| crystal | symmetry | theory | result |
|---|---|---|---|
| LaRuGa4 | Cmcm | r2SCAN meta-GGA | unscreened intraband plasma energy 3.89 eV; minimum Drude plasma frequency over polarization directions 2.66 eV; energy of the lowest plasmon mode 14.17 eV; localized surface plasmon resonance quality factor −ε<sub>1</sub>/ε<sub>2</sub> at 633 nm 0.07; solar absorptance α<sub>s</sub> (opaque) 37 %; visible light transmittance of a 10 nm film 19 % |
| Y<sub>5</sub>Ag<sub>2</sub>Ga<sub>2</sub> | #64 | r2SCAN meta-GGA | smallest gallium–gallium separation d<sub>min</sub> 2.56 Å; nearest-neighbour Y–Ag distance 3.02 Å; nearest-neighbour Y–Ga distance 3.03 Å |
| MgZr2Rh | P4mm | r2SCAN meta-GGA | average volume per atom 19.7 A^3/atom |
| Pb<sub>2</sub>Ni(PO<sub>4</sub>)<sub>2</sub> | #14 | r²SCAN+U | distance to the convex hull 0.0 meV/atom; density 6.34 g/cm³; energy of formation including the spin-orbit interaction -2.059 eV/atom |
| HfSb | #194 | r2SCAN meta-GGA | Hf 5d PDOS per atom integrated over occupied states 3.1; band center ε_5d − E<sub>F</sub> of occupied Hf states -2.86 eV; Sb 5s PDOS per atom integrated over occupied states 1.5; band center ε_5s − E<sub>F</sub> of occupied Sb states -10.36 eV; Sb 5p PDOS per atom integrated over occupied states 3.7; band center ε_5p − E<sub>F</sub> of occupied Sb states -3.63 eV |
| BaCa<sub>2</sub> | #71 | r2SCAN meta-GGA | elastic stiffness C44 13.3 GPa; elastic stiffness C55 2.5 GPa; elastic stiffness C66 13.8 GPa |
| CaPtAl4Ge2 | R-3m | r2SCAN meta-GGA | Ge quadrupolar coupling magnitude 4.56 MHz; highest-frequency Ge NQR line 0.761 MHz |
| K<sub>3</sub>Ir(CN)<sub>6</sub> | #60 | r2SCAN meta-GGA | K 3p PDOS per atom integrated over occupied states 6.0; normalized first moment of the occupied K 3p projected density of states about the VBM -11.12 eV; Ir 5d PDOS per atom integrated over occupied states 7.5; normalized first moment of the occupied Ir 5d projected density of states about the VBM -2.70 eV; C 2p PDOS per atom integrated over occupied states 2.5; normalized first moment of the occupied C 2p projected density of states about the VBM -2.84 eV |